## AlB2-type VB2 [P6/mmm], uniaxially strained by -0.8% along [1-100]
PET-OMat-S (machine-learned potential) results
E(ε) − E(0): 0.961 meV per atom
longitudinal stress in uniaxial tension (+) or compression (−): -4.947 GPa

## Pt3Pd2Ni3Si4 [Pm], uniaxially strained by +1.5% along [001]
MACE-MPA-0 (machine-learned potential) results
E(ε) − E(0): 1.374 meV per atom
longitudinal stress in uniaxial tension (+) or compression (−): 2.178 GPa

## ordered GaP0.5As0.5 [P3m1], (0001) biaxial strain, ε = +1.5%
GFN1-xTB (tight binding) results
E(ε) − E(0): 4.131 meV per atom
half-trace of the in-plane stress tensor (compression negative): 1.871 GPa

## Hf3Ni2Si3 [Cmcm], (001)-plane biaxial strain: +1.5%, cell clamped out of plane
PET-OMat-S (machine-learned potential) results
E(ε) − E(0): 8.030 meV per atom
half-trace of the in-plane stress tensor (compression negative): 5.407 GPa

## HgZn5Te6 [Cm], (100)-plane biaxial strain: -3%, cell clamped out of plane
Stillinger-Weber (force field) results
E(ε) − E(0): 20.89 meV per atom
half-trace of the in-plane stress tensor (compression negative): -4.222 GPa

## ordered Mg0.5Hg0.5Se [Pm], (001)-plane biaxial strain: +1%, cell clamped out of plane
PET-OMat-S+D3(BJ) (machine-learned potential) results
E(ε) − E(0): 1.852 meV per atom
half-trace of the in-plane stress tensor (compression negative): 1.046 GPa

## BaPbZr2O6 [P4/mmm], (001) biaxial strain, ε = +0.5%
DFT (LDA) results
E(ε) − E(0): 0.882 meV per atom
half-trace of the in-plane stress tensor (compression negative): 1.946 GPa

## Te [Pm-3m], +2.25% shear strain between [100] and [001]
PET-OMat-S (machine-learned potential) results
E(ε) − E(0): 0.485 meV per atom
stress in shear: 0.234 GPa

## Pb2ZrTiO6 [R3m], (0001) biaxial strain, ε = +1.6%
rSCAN results
remark: doubtful: it includes the strain energy of another functional's geometry
E(ε) − E(0): 3.577 meV per atom

## ordered Hf0.25Zr0.75O2 [Pmm2], (001) biaxial strain, ε = +1%
PET-MAD-S 1.6 (machine-learned potential) results
E(ε) − E(0): 4.003 meV per atom
half-trace of the in-plane stress tensor (compression negative): 5.587 GPa

## NaFeAs [P4/nmm], -2% uniaxial strain along [001]
PET-OMat-S (machine-learned potential) results
E(ε) − E(0): 0.706 meV per atom
longitudinal stress in uniaxial tension (+) or compression (−): -0.633 GPa

## AlSb [Cmcm], uniaxial strain ∥ [010]: +3%, transverse dimensions constant
r²SCAN+D3(BJ)+SOC results
remark: doubtful
E(ε) − E(0): 2.908 meV per atom